First-principles data

an O vacancy with 2 La in place of 2 Hf beside it near the interface of monoclinic HfO2(001) on amorphous SiO2 (located in the monoclinic-phase HfO2, 0.7 Å off interface #1) was studied in r2SCAN (remark: one site in one model; one charge is only metastable; the same calculation in HSE06 missed its lab check), where its transition level above valence band of monoclinic HfO2 (+1/0) equals -0.41 eV and its transition level above valence band of monoclinic HfO2 (-1/-2) equals 4.83 eV.